- an O vacancy near the interface of orthorhombic Hf0.5Zr0.5O2(100) on amorphous SiO2, 1.8 Å into the orthorhombic Hf0.5Zr0.5O2 from interface 1, total charge 0, reaction: the O vacancy + H2 → 2 H on its cations: r2SCAN+rVV10 (remark: one path at one site in one model; not checked against measurements) energy barrier from the initial state to the transition state 0.39 eV, backward barrier 1.53 eV, total-energy change from initial to final state -1.14 eV
- Mo(110) with 0.9 Br/nm² on the terrace, etch step *MoBr2 + *Br → MoBr3(g) (the Mo is an adatom, and takes Br from the terrace), lateral cell area of 1.12 nm²: rev-vdW-DF2//r2SCAN+rVV10 (remark: not checked against measurements; a higher saddle may lie on the way; other bonds change too; the open-shell product is less sure; the saddle may be that of another motion) maximum energy climb along the path through desorption, from any state to a later one 6.49 eV
- methylated amorphous SiO2 with 2.8 × 10¹⁴ Si-CH3/cm² and 1.4 × 10¹⁴ OH/cm² (SiOCH model), butyl(dimethylamino)dimethylsilane adsorbed, lateral cell area: 1.45 nm²: transition-state theory on HSE06-D3(BJ)//r2SCAN+rVV10 (remark: not checked against measurements; one patch of a glass that a learned potential made; the slab may have a lower form) Arrhenius activation energy of molecular desorption at 250 °C 1.05 eV, log10 of the molecular desorption rate constant in s⁻¹ at 150 °C 6.7, log10 of the molecular desorption rate constant in s⁻¹ at 250 °C 9.1, log10 of the molecular desorption rate constant in s⁻¹ at 350 °C 10.7, log10 of the molecular desorption rate constant in s⁻¹ at 450 °C 11.8
- reaction RuCl3* → RuCl2* + Cl* on Ru/Si-terminated CsCl-type RuSi(110): r2SCAN+rVV10//rev-vdW-DF2 (remark: this method puts whole depositions too far uphill) ΔE of reaction with adsorbates at infinite separation -0.21 eV
- O_i in a-In-Ga-Zn-O (In:Ga:Zn = 1:3:2), at a site where it rests at charge 0 as a peroxide ion, with O bonded to Zn at 1.98 Å, Zn at 2.07 Å, and O bonded to Ga at 1.85 Å, Ga at 2.13 Å: DD-PBE0 (remark: a learned potential made the glass; not checked against measurements, and a related check on crystals missed; a single hole may be bound too weakly; one site in one model; includes a lasting rearrangement of the glass) acceptor level (1-/0) below Ec 1.35 eV, double acceptor level (2-/1-) below Ec 1.91 eV, acceptor level (1-/0) above Ev 2.72 eV, double acceptor level (2-/1-) above Ev 2.16 eV
- HNMe2 adsorbed on hydroxylated anatase TiO2(001), with 4.7 terminal OH per nm², coverage 0.78 per nm², reacted: C2H8N (with H from the surface, unbound): HSE06-D3//r2SCAN+rVV10 (remark: not checked against measurements; the real surface's reconstruction is left out; other products may be lower) reactive adsorption energy E_ads vs. gas-phase adsorbate (more negative = stronger binding) -1.37 eV
- a 6-atom Zn cluster on Ru(0001), lowest form found, unreacted with the surface: PBEsol (remark: the same calculation in r2SCAN+rVV10 missed its lab check; a larger cell may hold a lower, longer shape) Eb/n relative to isolated adatoms (positive = attractive) 0.15 eV, dissociation energy for loss of one atom as an isolated adatom 0.35 eV, E/atom above the bulk metal -0.54 eV, cohesive energy per atom of the adsorbed cluster, including its bonding to the surface, vs. free atoms (positive = bound) 2.12 eV, E_4 + E_2 − EN (adsorbed clusters, N the total number of atoms) 0.64 eV, E_3 + E_3 − EN (adsorbed clusters, N the total number of atoms) 0.55 eV
- gaseous NbBr4, name: niobium tetrabromide: ωB97M-V without VV10//ωB97X-D3(BJ) electric dipole moment 0.00 D
- NbBr2* + H* -> NbBr* + HBr* step on the Si-terminated NbSi2(10-12) slab: optB88-vdW//rev-vdW-DF2 (remark: this method puts whole depositions too far uphill; the surface itself rearranges) ΔE of reaction with adsorbates at infinite separation 1.71 eV
- gas-phase protolysis Mo(CH2CHCH2)Cp(CO)2 + CH3OH → Mo(CH2CHCH2)(CH3O)(CO)2 + CpH: transition-state theory with Eckart tunneling on ωB97M-V//ωB97X-D3(BJ) (remark: this method missed its lab check on rates; part of the path wasn't followed, so the barrier may be higher) log₁₀[k∞(100 °C)/(cm³ molec⁻¹ s⁻¹)] -36.1, log₁₀[k∞(200 °C)/(cm³ molec⁻¹ s⁻¹)] -31.5, log₁₀[k∞(300 °C)/(cm³ molec⁻¹ s⁻¹)] -28.5, log₁₀[k∞(400 °C)/(cm³ molec⁻¹ s⁻¹)] -26.4
- gaseous TiF3, name: titanium trifluoride: r2SCAN-D4//ωB97X-D3(BJ) (remark: not checked against measurements) AIE 9.05 eV, vertical electron affinity 0.75 eV, AEA 0.86 eV, E(neutral) − E(anion) at the anion's equilibrium geometry 1.09 eV
- a-InGaZnO4 at a low density of 5.53 g/cm³, Zn atom (bonded to 5 O at 1.90 to 2.36 Å), defect-free, melt-quenched sample 5: r2SCAN (remark: such values missed their lab check; a learned potential made the glass) C_Q(⁶⁷Zn) 19.3 MHz, ηQ 0.83
- the third transition state in the aqueous cleavage of the Si-O bond of Si(OSiH3)2F-OSiH3 (a cluster model of SiO2) by water (helped by ethylenediamine), 3 further explicit waters, etchant at 1 mol/L, associative path; at this point: Si-O breaks: B3LYP-D4/C-PCM Si–O(leaving group) distance 2.299 angstrom, imaginary frequency magnitude 167 cm-1
- α-Al2O3 (R-3c), P on O's site, net spin 1 μB at charge +2 and 0 μB at charge +1, in a metastable form at charge +1: HISS (remark: one charge is never the lowest (negative U); such values missed their lab check) vertical emission energy for radiative electron capture at charge state +2 4.42 eV, Franck-Condon photoionization energy for electron release from charge +1 7.58 eV, vertical emission energy for radiative hole capture at charge state +1 1.87 eV, vertical optical transition energy for hole ionization at q = +2 5.02 eV
- bixbyite In2O3 (No. 206), C–N defect pair (C(O)–N(O)), charge +3, C1 symmetry, local vibrational mode: the 7th highest of 7, in a phonon gap: r2SCAN (remark: its lab check passed, but had no case like this) ν_harm(¹⁵N) − ν_harm(¹⁴N) for isotopic substitution of the defect N -1.8 cm-1, ¹²C→¹³C isotope shift of the harmonic frequency for the defect's C atom -0.5 cm-1
- gas-phase dissociative electron attachment e⁻ + Hf(OMe)2 → Hf(OMe) + OCH3⁻: ωB97M-V//ωB97X-D3(BJ) (remark: not checked against measurements) 0 K thermochemical threshold energy 3.66 eV
- m-HfO2, Si on the Hf site, direction-averaged, defect charge -2, carrier-phonon scattering not included: PBEsol (partly with r2SCAN force constants) + T-matrix and Boltzmann transport (remark: the same calculation in r2SCAN missed its lab check on dopants that give free carriers; the defect's scattering is probably a little low; the host's anharmonic force constants fit less well than usual) lattice thermal conductivity (LTC) with 1 × 10^17 defects/cm^3 at T = 300 K 13.1 W/(m·K), phononic thermal conductivity at 300 K with 1 × 10¹⁸ defects per cubic centimeter 13.1 W/(m·K), κL at 300 K with 1 × 10¹⁹ defects/cm³ 12.8 W/(m·K), κ_latt(300 K) at a defect concentration of 1×10²⁰ cm⁻³ 10.8 W/(m·K), κ_lat(300 K) at a defect concentration of 1×10²¹ cm⁻³ 5.73 W/(m·K)
- Ge, vanadium at an interstitial site, M_tot = 3 μ_B at q = +2, M_tot = 4 μ_B at q = +1: r2SCAN (remark: such values missed their lab check) full width at half maximum of the emission band at 0 K for electron capture at charge +2 0.03 eV, emission FWHM at 0 K for hole capture in charge state +1 0.03 eV
- first transition state in the aqueous oxidation of the Si-Si bond of Si(OH)-Si under the dimer of a nine-atom cage cut from Si(100) and capped with H (a cluster model of silicon) by peracetic acid, 3 further explicit waters, etchant at 1 mol/L, multistep oxidation; at this point: Si-O forms and 2 H transfers: B3LYP-D4/C-PCM distance between the central Si and the leaving Si 2.390 angstrom, imaginary frequency magnitude 487 cm-1, Si···O distance for the bond being formed 1.953 angstrom, angle between the forming bond and the leaving-group bond 81 deg
- AlN (No. 186), In on Al's site at the I1 stacking fault on (0001), net charge 0 e: r2SCAN net atomic charge of In from Bader analysis, site nearest the fault plane 1.55 e, dNN(In), site closest to fault plane 2.093 angstrom, Q_Bader(In), far from the fault 1.56 e, distance between In and its closest neighboring atom, far from the fault 2.092 angstrom, V_rel (far from the fault) 8.9 Å³
- Br in place of one Al atom 4.3 Å below the Al/Rh-terminated RhAl(110) surface: rev-vdW-DF2 vertical offset of Br above the highest atoms of the clean substrate -4.24 angstrom, off-center displacement of Br 0.07 angstrom, distance from the bromine atom to its nearest rhodium neighbor 2.58 angstrom, distance from the bromine atom to its nearest aluminum neighbor 3.02 angstrom, atoms-in-molecules (AIM) charge of bromine -0.18 e, max. host atom displacement 0.10 angstrom
- MgO, F at an interstitial site, ground-state configuration along the migration path: PBEsol (remark: not checked against measurements) relaxation volume (charge state -1, electron reservoir at the VBM) 19.3 Å³, trace of the relaxation volume tensor for q = -1, EF at the CBM 9.5 Å³
- the reaction SiN* → N* + Si* on Si-terminated TaSi2(10-12): harmonic transition-state theory on r2SCAN+rVV10//rev-vdW-DF2 (remark: the same calculation in rev-vdW-DF2 missed its lab check on barriers; the surface itself rearranges) log10 kb (s⁻¹ per site, unit coverages) at 300 °C 5.7
- a-In-Zn-O (cation ratio In:Zn = 1:1), O atom (bonded to 4 In; 3.12 Å from the defect) at interstitial H (charge -1; as H on metal; nearest metals In at 1.8 Å, In at 2.0 Å, In at 2.9 Å, In at 2.9 Å and In at 3.0 Å): r2SCAN (remark: not checked against measurements; a learned potential made the glass; usually not the lowest form at this charge; without the cell's charged background, about 0.2 eV higher per unit of positive charge; with the core hole its sign may differ) initial-state O 1s binding energy relative to the average for oxygen in the defect-free film -0.47 eV, O 1s BE shift (initial state only, same atom, defective minus pristine) 0.06 eV